{"compound": "SnSe2/Al2Se3 heterobilayer with polar α-In2Se3-type Al2Se3", "system": "(1×1)/(1×1) heterostructure, polar layer lattice-matched by strain, upon switching its polarization from away from to toward SnSe2", "method": "rev-vdW-DF2 with spin-orbit coupling", "remark": "not checked against measurements; rough, as the gap is nearly or fully closed", "change in the conduction band offset (SnSe2's edge minus the polar layer's) [eV]": -1.591, "change in the mean electrostatic potential at SnSe2's atoms relative to the polar layer's [V]": 1.411}